DFT results

formula; space group; method; mean atomic volume [Å³ per atom]
Y2IrPtC; P4/mmm; r2SCAN; 19
BaCaAg2Sb2; P-3m1; r²SCAN+rVV10; 28
Mg2TiRh4Sn; P4/mmm; r2SCAN; 15
La6Ir2Se3S; C2/m; r²SCAN+rVV10; 28